DFT results

hexagonal HfCo₆Si₆(10-11) in P6/mmm, 11.0-Å-thick slab by DFT-HSE06 -> density of states within about 0.2 eV of the Fermi level 0.297 states/eV per atom
orthorhombic HfSnO₄ in Cmmm by DFT-HSE06 -> calculated widest gap near the Fermi level 4.120 eV, calculated gap between filled and empty levels 4.120 eV